First-principles data

| Crystal | Symmetry | lab value | Method | Result |
|---|---|---|---|---|
| GeTeO5 | P-1 | - | r2SCAN meta-GGA | crystal density 5.34 g/cc; energy relative to the most stable decomposition products 42 meV/atom; cohesive energy per atom 4.18 eV per atom |
| yttrium niobate | P2/c | YNbO4 (β-fergusonite, C2/c): density = 5.57 g/cm³ (calculated from cell) | r2SCAN+rVV10 | crystal density 5.62 g/cc; energy relative to the most stable decomposition products -115 meV/atom; cohesive energy per atom 7.27 eV per atom |
| Sc2Au2SnSi | R3m | - | r2SCAN meta-GGA | crystal density 8.31 g/cc; energy relative to the most stable decomposition products 54 meV/atom; cohesive energy per atom 4.58 eV per atom |
| SrCaSnSi2 | Pnma | - | r2SCAN meta-GGA | crystal density 3.99 g/cc; energy relative to the most stable decomposition products 118 meV/atom; cohesive energy per atom 3.75 eV per atom; DOS at the Fermi level 0.34 per eV per atom |
| NaLiZrWN4 | Pc | - | r2SCAN meta-GGA | crystal density 5.22 g/cc; cohesive energy per atom 5.46 eV per atom |
| Sc3CoGa2Al9 | P4/mmm | - | r2SCAN meta-GGA | crystal density 3.88 g/cc; energy relative to the most stable decomposition products -1 meV/atom; cohesive energy per atom 4.15 eV per atom; DOS at the Fermi level 0.30 per eV per atom |
| LiTlMg6O8 | Fm-3m | - | r2SCAN meta-GGA | crystal density 5.10 g/cc; energy relative to the most stable decomposition products 75 meV/atom; cohesive energy per atom 4.77 eV per atom |
| Si3C4P | P-43m | - | DFT (PBEsol) | crystal density 3.37 g/cc; energy relative to the most stable decomposition products 156 meV/atom; DOS at the Fermi level 0.14 per eV per atom |
| NiZn2 | Cmcm | - | r2SCAN meta-GGA | crystal density 8.58 g/cc; DOS at the Fermi level 0.33 per eV per atom |
| UNbO5 | C2/m | - | r2SCAN meta-GGA | crystal density 6.12 g/cc; cohesive energy per atom 6.90 eV per atom |
| Sn3Te4 | R-3m | - | rev-vdW-DF2 | crystal density 6.39 g/cc; energy relative to the most stable decomposition products 26 meV/atom; DOS at the Fermi level 0.56 per eV per atom |
| HfB2O5 | Fdd2 | - | r2SCAN meta-GGA | crystal density 6.87 g/cc; cohesive energy per atom 6.95 eV per atom |
| Sr2Eu(PO4)2 | R-3m | - | r2SCAN+rVV10 | crystal density 5.25 g/cc; energy relative to the most stable decomposition products 10 meV/atom; cohesive energy per atom 5.96 eV per atom |
| Bi8SiF6 | C2/c | - | r2SCAN meta-GGA | crystal density 8.10 g/cc; energy relative to the most stable decomposition products 56 meV/atom; cohesive energy per atom 3.42 eV per atom |
| FeAl3N4 | P-43m | - | r2SCAN meta-GGA | crystal density 3.73 g/cc; energy relative to the most stable decomposition products 90 meV/atom; cohesive energy per atom 5.49 eV per atom |
| Er3Ru4Al12 | P63/mmc | - | r2SCAN meta-GGA | crystal density 6.52 g/cc; energy relative to the most stable decomposition products -16 meV/atom; DOS at the Fermi level 0.39 per eV per atom |
| RbTlEr4Ta2W4O24 | P-1 | - | PBE0 | crystal density 5.54 g/cc; energy relative to the most stable decomposition products 35 meV/atom |
| (SF3)(BF4) | P212121 | - | r2SCAN+rVV10 | crystal density 2.24 g/cc; energy relative to the most stable decomposition products 23 meV/atom; cohesive energy per atom 4.06 eV per atom |
| hafnium indium carbide MAX phase | - | density = 11.57 g/cm³ (theoretical density from lattice parameters) | r2SCAN meta-GGA | crystal density 11.44 g/cc; energy relative to the most stable decomposition products -37 meV/atom; cohesive energy per atom 6.55 eV per atom; DOS at the Fermi level 0.23 per eV per atom |
| Ga2OF4 | P-1 | - | r2SCAN+rVV10 | crystal density 5.21 g/cc; energy relative to the most stable decomposition products 30 meV/atom; cohesive energy per atom 4.50 eV per atom |
| ErMn2H6 | F-43m | - | r2SCAN meta-GGA | crystal density 6.59 g/cc; energy relative to the most stable decomposition products -47 meV/atom |
| ZrNbN | P4/mmm | - | r2SCAN meta-GGA | crystal density 7.74 g/cc; energy relative to the most stable decomposition products 20 meV/atom; cohesive energy per atom 6.92 eV per atom; DOS at the Fermi level 0.52 per eV per atom |
| MgNiPt2O6 | R3 | - | r2SCAN+U | crystal density 9.03 g/cc; energy relative to the most stable decomposition products 23 meV/atom |
| Sr3LuBi3 | R3c | - | r2SCAN+rVV10 | crystal density 7.37 g/cc; energy relative to the most stable decomposition products -24 meV/atom; cohesive energy per atom 3.66 eV per atom |
| zincblende SnSi | - | - | r2SCAN+rVV10 | crystal density 4.52 g/cc; energy relative to the most stable decomposition products 148 meV/atom; cohesive energy per atom 3.97 eV per atom |
| barium tungstate | P21/c | BaWO4 (tetragonal, I41/a): density = 6.4 g/cm³ | r2SCAN meta-GGA | crystal density 7.18 g/cc; energy relative to the most stable decomposition products 35 meV/atom; cohesive energy per atom 6.40 eV per atom |
| Na2ZnSn5 | Cc | - | r2SCAN meta-GGA | crystal density 5.16 g/cc; cohesive energy per atom 2.66 eV per atom |
| CoBe6 | R-3 | - | r2SCAN meta-GGA | crystal density 3.21 g/cc; energy relative to the most stable decomposition products 96 meV/atom; cohesive energy per atom 3.97 eV per atom; DOS at the Fermi level 0.25 per eV per atom |
| SbNOF6 | Pa-3 | - | r2SCAN+rVV10 | crystal density 3.66 g/cc; cohesive energy per atom 3.68 eV per atom |
| PtSiS | P213 | - | optB86b-vdW | crystal density 8.62 g/cc; energy relative to the most stable decomposition products 30 meV/atom |
| NaPbPt6O8 | Pm-3 | - | DFT (PBEsol) | crystal density 13.22 g/cc; DOS at the Fermi level 0.24 per eV per atom |
| Cd2HfO4 | Pnma | - | r2SCAN meta-GGA | crystal density 8.62 g/cc; energy relative to the most stable decomposition products 94 meV/atom; cohesive energy per atom 5.09 eV per atom |